Simulation summary

## α-cristobalite SiO2(101) with 4.9 single silanols per nm², band of the bend of CH bonded to two C (the 6th highest in wavenumber of 8 such; one mode per cell) at the reacting site after the step O-H* + SiPh(OMe)3 → O-SiPh(OMe)2* + MeOH, 1.6 nm² cell
rev-vdW-DF2 results
remark: such values missed their lab check in r2SCAN+rVV10; the product may have lower forms
harmonic frequency: 839 cm⁻¹